Computed values

With DFT (r2SCAN), we obtain for an O atom (bonded to 2 Ga and 1 Zn; 3.42 Å from the defect) at an O vacancy holding one H (charge +1; as H on metal; the missing O was bonded to 1 Ga and 2 Zn; nearest metals Zn at 1.9 Å, Zn at 2.1 Å, Ga at 2.1 Å, Zn at 2.8 Å and In at 3.3 Å) in amorphous InGaZnO4 (remark: not checked against measurements; a learned potential made the glass; includes a lasting rearrangement of the glass; without the cell's charged background, about 0.2 eV higher per unit of positive charge; with the core hole its sign may differ) an initial-state O 1s binding-energy shift (relative to its element's mean in the defect-free film) of 0.30 eV and an initial-state O 1s binding-energy shift (relative to the same atom without the defect) of 0.20 eV.